[r2SCAN+U] Sr5Mn3O12F (#176): F_vib including zero-point energy at 50 K = 61 meV per atom, F_vib including zero-point energy at 100 K = 58 meV per atom, F_vib including zero-point energy at 200 K = 45 meV per atom, F_vib including zero-point energy at 298 K = 24 meV per atom, F_vib including zero-point energy at 600 K = -77 meV per atom, F_vib including zero-point energy at 1000 K = -268 meV per atom
[DFT (r2SCAN)] Ca2MgSbO6 (#14): F_vib including zero-point energy at 50 K = 59 meV per atom, F_vib including zero-point energy at 100 K = 57 meV per atom, F_vib including zero-point energy at 200 K = 48 meV per atom, F_vib including zero-point energy at 298 K = 30 meV per atom, F_vib including zero-point energy at 600 K = -61 meV per atom, F_vib including zero-point energy at 1000 K = -239 meV per atom
[r2SCAN+rVV10] Sr4SeS3 (#123): F_vib including zero-point energy at 50 K = 28 meV per atom, F_vib including zero-point energy at 100 K = 24 meV per atom, F_vib including zero-point energy at 200 K = 3 meV per atom, F_vib including zero-point energy at 298 K = -28 meV per atom, F_vib including zero-point energy at 600 K = -168 meV per atom, F_vib including zero-point energy at 1000 K = -413 meV per atom
[r2SCAN+U+rVV10] vacancy-ordered double perovskite Cs2WCl6: F_vib including zero-point energy at 50 K = 25 meV per atom, F_vib including zero-point energy at 100 K = 18 meV per atom, F_vib including zero-point energy at 200 K = -8 meV per atom, F_vib including zero-point energy at 298 K = -45 meV per atom, F_vib including zero-point energy at 600 K = -201 meV per atom, F_vib including zero-point energy at 1000 K = -469 meV per atom